BaSrZr2S6 in P-6m2
functional: MACE-MPA-0 (machine-learned potential)
remark: without LO-TO splitting
highest zone-center phonon frequency: 357 cm⁻¹

Ni3In3Sn2 in Pmm2
functional: DFT (PBEsol)
formation energy: 0.0 eV per atom

cubic perovskite potassium manganese fluoride, (111)-layered antiferromagnetic order
functional: rev-vdW-DF2+U
largest spin moment on one atom: 4.648 μB
measured: KMnF3 (perovskite, Pm-3m): ordered moment = 5 μB (for Mn)

Au2AlGaSe2Te2, 2D sheet
functional: PBE+D3(BJ)
calculated band gap: 0.4 eV

vacancy-ordered double perovskite rubidium hexabromostannate, -2.25% biaxial (001) strain at constant perpendicular cell length
functional: HSE06@PBE
calculated band gap: 2.1 eV

Sn4S5Se3 in Cm, -1% biaxial strain in the (001) plane
functional: DFT (PBEsol)
mean electron effective mass: 0.36 electron masses

gallium(II) sulfide, 2D sheet, using the GaSe cell parameters
functional: DFT-LDA
mean electron effective mass: 0.18 electron masses

Cs4V2S5 in Cm, -2.4% biaxial strain in the (010) plane, other dimensions held
functional: DFT (PBEsol)
largest spin moment on one atom: 1.406 μB
energy relative to the unstrained cell: 3.101 meV/atom
mean in-plane stress, positive in tension: -0.593 GPa

Cu2GaAlO4 in P-3m1, +1% biaxial strain in the (0001) plane
functional: r2SCAN meta-GGA
volume: 11 Å³ per atom

SnSi5C6 in P3m1, -0.8% biaxial strain in the (0001) plane
functional: PET-OMat-S (machine-learned potential)
volume: 11 Å³ per atom

SiGe in P-3m1
functional: DFT (PBE)
lattice constant a: 3.951 Å
lattice constant c: 6.527 Å
density: 3.790 g/cm³
mean distance to the nearest neighbour: 2.422 Å
shortest distance from Si to its first shell of neighbours: 2.402 Å
longest distance from Si to its first shell of neighbours: 2.442 Å

ScBiO2Se in I4mm
functional: PBE0
calculated band gap: 2.8 eV

Lu2CoIn3 in P63/mmc
functional: DFT (PBEsol)
density of states within about 0.4 eV of the Fermi level: 0.686 states/eV per atom
spin polarisation near the Fermi level: 0.79 %
largest spin moment on one atom: 0.154 μB

Sn2S3Se in P3m1, using the Zr2S3Se cell parameters
functional: rev-vdW-DF2
calculated band gap: 0.6 eV

SnGeSe2 in Pmn21
functional: DFT-LDA
calculated band gap: 0.4 eV

LiSbOSe in R3m
functional: WC
volume: 17 Å³ per atom

Au2TaNbS6 in Pmc21
functional: HSE06 hybrid DFT
calculated smallest direct gap: 0.917 eV

C2GeSi in C2/m, at 1.5 GPa
functional: GFN1-xTB (tight binding)
volume: 12 Å³ per atom

Sn3ZnO4, sheet, +3% biaxial strain in its plane
functional: HSE06@PBE
calculated smallest direct gap: 3.566 eV

ZnCdPbO3 in P4mm
functional: MACE-MPA-0 (machine-learned potential)
remark: doubtful: it includes the strain energy of another functional's geometry
formation energy: -1.0 eV per atom

cubic SrVO3 in Pm-3m, spins ferromagnetic
functional: DFT (PBE)
density of states within about 0.4 eV of the Fermi level: 0.346 states/eV per atom
spin polarisation near the Fermi level: 17.44 %

LaScTa2O8 in Cm
functional: MACE-MPA-0+D3(BJ) (machine-learned potential)
formation energy: -3.4 eV per atom

Y2InGaO6 in P-6m2
functional: SCAN
remark: doubtful: it includes the strain energy of another functional's geometry
formation energy: -3.0 eV per atom

GeSSe in P3m1
functional: r2SCAN+rVV10
mean electron effective mass: 0.39 electron masses

lanthanum oxide in R-3c
functional: PBE+D3(BJ)
remark: doubtful: it includes the strain energy of another functional's geometry
formation energy: -3.4 eV per atom
measured: La2O3 (P-3m1): formation enthalpy = -428.5 kcal/mol (298 K)

Sr2NF in R-3m
functional: PBE+D3(BJ)
remark: doubtful
hole mass (harmonic mean over directions): 2.737 m_e

Ag3CuAu2Sn2 in Amm2
functional: PET-OMat-S (machine-learned potential)
volume: 19 Å³ per atom

WNb2CN2 in P-6m2
functional: SCAN
density of states within about 0.2 eV of the Fermi level: 0.243 states/eV per atom

AgGaSSe, 2D sheet
functional: DFT-LDA
remark: doubtful
work function: 5.5 eV

PtPd5Si3 in Amm2
functional: PET-OMat-S (machine-learned potential)
formation energy: -0.7 eV per atom

ferrous metasilicate in C2/c, FM spin arrangement
functional: revTPSS
largest spin moment on one atom: 3.562 μB

InGaAsP in Cm
functional: SCAN
mean electron effective mass: 0.05 electron masses